DFT results

Crystal  Space group  Functional  Remark  Result
Cs2Ni2RhS4 (cesium nickel rhodium sulfide)  Fmmm, No. 69  r2SCAN+rVV10  -  absolute value of the nuclear quadrupole coupling constant of nickel 46.6 MHz; maximum nickel nuclear quadrupole resonance (NQR) frequency 24.6 MHz; electric field gradient (EFG) V_zz at rhodium nuclei -13.7 ×10²¹ V/m²; asymmetry parameter of the electric field gradient at Rh 0.28; electric field gradient (EFG) V_zz at sulfur nuclei 3.70 ×10²¹ V/m²; asymmetry parameter of the electric field gradient at S 0.84
SrCaS2O8  P-3m1, No. 164  r2SCAN shifted to the HSE06 gap  -  refractive index in the long-wavelength limit 1.56; electronic dielectric constant 2.45; index of refraction at 589 nm 1.57; double refraction at long wavelengths 0.020; Δn(589 nm) 0.020; Abbe number V_d 80
Nb3V2Ge3 (niobium vanadium germanide)  P63/mcm, No. 193  r2SCAN  -  nearest-neighbour V–V distance 2.53 Å; shortest V–Ge distance 2.61 Å; shortest Nb–Ge distance 2.63 Å
Ni6SiTe2  I4mm, No. 107  r2SCAN  -  mean Ni Bader volume 11.2 Å^3; mean Si Bader volume 11.2 Å^3; mean Te Bader volume 24.2 Å^3
Bi4SeS2  R-3m, No. 166  HSE06  -  computed band gap 0.0 eV
B33 PtHf  Cmcm, No. 63  r2SCAN  metallic, and in good metals electrons carry most of the heat  κ_el at 300 K from the Wiedemann–Franz relation 38 W/mK; K/G 3.04; speed of sound (longitudinal) 4.06 km/s; transverse sound velocity 1.94 km/s; Debye sound velocity v_D 2.18 km/s; Debye temperature 245 K; minimal lattice thermal conductivity (k_min) 0.63 W/mK
Ba3GaAs3  Pnma  r2SCAN+rVV10  -  electron DOS effective mass 0.76 m_e; effective conduction band density of states (300 K) 1.7e+19 cm^-3; energy difference between the first and second conduction bands 0.00 eV; m_h* 0.81 m_e; DOS effective mass m*_DOS (holes) 1.3 m_e; N_V (300 K) 3.7e+19 cm^-3
BaCu3Te3 (barium copper telluride)  P63/m, No. 176  r2SCAN+rVV10  -  resistivity–mean free path product along the worst axis 59.8 ×10⁻¹⁶ Ω m²
AuLaBaTeS2  Cmcm, No. 63  r2SCAN+rVV10  -  ΔH_f -1.7 eV per atom
RbCd(SO4)2  P-3  HSE06  -  largest absolute integrated magnetization in any O atomic sphere 0.13 μ_B
Ni-Ir-Sn compound Ni4IrSn  C2/m, No. 12  r2SCAN  -  nearest-neighbour Ni–Ni distance 2.52 Å; shortest Ni–Ir distance 2.53 Å; shortest Ni–Sn distance 2.60 Å
Ba2TiSe5 (barium titanium selenide)  P21/c, No. 14  r2SCAN+rVV10  -  ΔH_f -1.8 eV per atom